crystal, symmetry, functional, volume per atom [Å³/atom]
CaLa2Co9, R-3m, r²SCAN, 15.5
Zr2Ti3Nb2, C2/m, r²SCAN, 19.2